First-principles data

Formula & Space group & Case & Method & Remark & Result \\
\hline
interface model of monoclinic HfO$_2$(001) on a-SiO$_2$ & - & Hf atom (bonded to 1 H at 2.00 Å and 7 O at 2.06 to 2.31 Å; bonded to the added H; 4.1 Å into the monoclinic HfO2 from the interface) at interstitial H (charge -1; 4.5 Å into the monoclinic HfO2 from the interface) in a stack & r2SCAN ΔSCF on HSE06 geometries & atoms' shifts narrowly missed their lab check; one small model of the interface; the frozen core made Hf's shifts 21% too large in test molecules & Hf 4f XPS chemical shift from the mean line inside the monoclinic HfO$_2$ layer of the defect-free stack -0.53 eV \\
monoclinic HfO2 & P21/c & F on O's site next to Sn on Hf's site, charge -1, on the O site with 3 Hf at 2.04 to 2.14 Å, atom: Hf with 6 O at 2.04 to 2.22 Å and 1 F at 2.19 Å, 2.2 Å from the defect & PBEsol ΔSCF on r2SCAN geometries & such values missed their lab check, which had only other elements; the frozen core may make Hf's shifts 10 to 20% too large & ΔE$_B$(Hf 4f) relative to the perfect crystal -0.08 eV \\